Compound  Space group  System  Method  Remark  Result
amorphous In-Ga-O with In:Ga = 1:5  -  O atom (bonded to 3 Ga at 1.85 to 1.89 Å) (the higher in coupling of 2 such), defect-free, quenched sample 4  DFT (r2SCAN)  such values missed their lab check; a learned potential made the glass  quadrupole coupling C_Q of ¹⁷O 6.67 MHz; field-gradient asymmetry η 0.22
BH₂ on Ru(101̄5) in the presence of preadsorbed acac (1.8 ligands/nm²)  -  1.69 nm² cell, acac: acetylacetonate  r2SCAN+rVV10//rev-vdW-DF2  the same calculation in rev-vdW-DF2 missed its lab check on clean surfaces  formation energy (against BH3(g) and H2(g)) -3.34 eV
reactant-side complex (gas-phase protolysis, Al(CH₃)₂Cl + CH₃SH → Al(CH₃S)(CH₃)₂ + HCl)  -  singlet  r2SCAN-D4//ωB97X-D3(BJ)  not checked against measurements  enthalpy at 298 K relative to the separated reactants -73.2 kJ/mol
α-cristobalite SiO2(101) with 4.9 single silanols per nm²  -  reaction O-Ru(C5H5)* + H2O → O-Ru(OH)* + CpH (co-reactant's ligand exchange; following O-H* + RuCp2 → O-Ru(C5H5)* + CpH; the grafted Ru is bonded to one O and one OH of the surface), 1.63 nm² cell  rev-vdW-DF2//r2SCAN+rVV10  not checked against measurements; the product has a lower form  reaction energy (from the separated reactants to the separated products) 2.58 eV; reaction energy (from the separated reactants to the adsorbed products, before desorption) -0.06 eV; desorption energy of the gaseous product 2.65 eV
amorphous In-Ga-Zn oxide (In:Ga:Zn = 1:4:1)  -  hydroxyl's O at interstitial H (charge -1; with two electrons trapped on metals)  HSE06 ΔSCF on r2SCAN geometries  a learned potential made the glass; some sites may ionize in a larger cell; some sites aren't minima in HSE06; most sites include a lasting rearrangement of the glass; most sites are probably less stable than at charge +1  scatter (1σ) of the core-level O 1s binding-energy shift (over 34 sites) 0.51 eV
argutite (GeO₂)  -  Al-Al pair (AlGe–AlGe), in its lowest form at each charge  DD-r2SCAN  not checked against measurements  transition level above valence band (0/-1) 0.89 eV; pressure coefficient of the transition level's height above the valence band (0/-1) -6 meV/GPa; pressure coefficient of the transition level's depth below the conduction band (0/-1) 59 meV/GPa
otherwise H-covered Si(001)-2×1 with unrebonded SB steps  -  reaction Si3H8(g) → SiH(SiH3)2* + H* (dissociative adsorption) at two neighbouring atoms of a step's edge (bare Si and bare Si), 4.73 nm² cell  transition-state theory on r2SCAN+rVV10  this method missed its lab check on barriers; a spin crossing wasn't calculated; its electronic state is in doubt  log10 of the rate of crossing the barrier in s⁻¹ (from the gas at 1 Torr, per free site, 400 °C) 1.7; log10 of the rate of crossing the barrier in s⁻¹ (from the gas at 1 Torr, per free site, 600 °C) 1.8; log10 of the rate of crossing the barrier in s⁻¹ (from the gas at 1 Torr, per free site, 800 °C) 1.9; log10 of the rate of crossing the barrier in s⁻¹ (from the gas at 1 Torr, per free site, 1000 °C) 2.1; log10 of the rate constant of crossing the barrier in s⁻¹ (from the adsorbed state, 400 °C) 10.2; log10 of the rate constant of crossing the barrier in s⁻¹ (from the adsorbed state, 600 °C) 10.9
ordered Mg₀.₁₂₅Zn₀.₈₇₅Se  F4̄3m  interstitial W (Wᵢ), an ordered alloy  DD-RSH-CAM  a lower state may be missing; this method missed its lab check on levels  emission width at 300 K (electron capture at charge +3) 0.30 eV
five-coordinate site of GaF₃(011̄2)  -  reaction GaH2* + F* → Ga vacancy + GaH2F(g) at a top Ga atom (originally bonded to 5 F), 2.01 nm² cell  RPBE//r2SCAN+rVV10  not checked against measurements; a state may be metastable  desorption energy of the etch product 1.19 eV
SiC  F4̄3m  under a constant hydrostatic tension of 2 GPa, in tension along [100], other stresses relaxed, stress and strain counted from the hydrostatic state  DFT (r2SCAN)  on a k-mesh that may miss the band edges  calculated band gap (at 12.5% tensile strain) 1.00 eV; calculated band gap (at 15% tensile strain) 0.87 eV; calculated band gap (at 17.5% tensile strain) 0.73 eV; calculated band gap (at 20% tensile strain) 0.61 eV; calculated band gap (at 22.5% tensile strain) 0.49 eV; calculated band gap (at 25% tensile strain) 0.38 eV
gaseous Zn(NEtMe)2  -  name: bis(ethylmethylamido)zinc  binary-encounter-Bethe (BEB) theory on G0W0 levels//ωB97X-D3(BJ)  not checked against measurements  electron-impact ionization rate coefficient (Maxwellian electrons, kT = 2 eV) 1e-15 m³/s; electron-impact ionization rate coefficient (Maxwellian electrons, kT = 3 eV) 6.5e-15 m³/s; electron-impact ionization rate coefficient (Maxwellian electrons, kT = 5 eV) 3.7e-14 m³/s; electron-impact ionization rate coefficient (Maxwellian electrons, kT = 10 eV) 1.8e-13 m³/s
bare Ni(111)  -  ordered monolayer of the amine C6H7N (R-NH2 → RNH2*, R = phenyl), 4.81 molecules per nm², 2 per cell  BEEF-vdW on rev-vdW-DF2 geometries  not checked against measurements; uncertain by about 0.2 μB  change in the ferromagnetic slab's spin moment on coating -0.3 μB per molecule
diamond (C)  -  substitutional Na dopant (NaC), charge 0, spin 3/2, about Td symmetry, nucleus: C with 4 C at 1.48 to 1.55 Å, 1.48 Å from the atom with the most spin, mean of 12 alike  hybrid DFT (HSE06)  -  principal ¹³C hyperfine value (smallest in size) -6.39 MHz; principal ¹³C hyperfine value (middle in size) -7.59 MHz; principal ¹³C hyperfine value (largest in size) -8.26 MHz; core-polarization part of the isotropic ¹³C hyperfine coupling 0.59 MHz
hydroxylated m-ZrO₂(001) slab with 7.5 bridge-bonded OH per nm² of surface  -  C atom (in C6H18HfN3; bonded to 3 H and N; one of 6 alike) of the adsorbed product of the step O-H* + Hf(NMe2)4 → O-Hf(NMe2)3* + HNMe2, coverage 0.93 per nm²  PBEsol ΔSCF on r2SCAN+rVV10 geometries  its lab check passed, but had no case like this; the product may have lower forms  core-level C 1s binding energy (from the vacuum level of the adsorbate-free surface, calibrated to one measured line) 290.29 eV
interstitial Li in amorphous W₃₉Si₂₃N₃₈  -  relaxed from the largest voids, mean over sites  DFT (r2SCAN)  a learned potential made the glass  Bader charge of Li (at rest) 0.87 e; Bader volume of Li (at rest) 3.1 Å³; magnetic moment of Li (at rest) 0 μB; distance from Li to its nearest atom (at rest) 1.95 Å
reaction Al(CH3)3* → Al(CH3)2* + CH3* on Al-terminated γ-TiAl(110) precovered with 17.5 Al per nm²  -  1.37 nm² cell  optB88-vdW//rev-vdW-DF2  the same calculation in rev-vdW-DF2 missed its lab check on clean surfaces' barriers; an adsorbed state may be short-lived  activation barrier from the adsorbed reactant 0.03 eV; reverse activation barrier from the separately adsorbed products 0.14 eV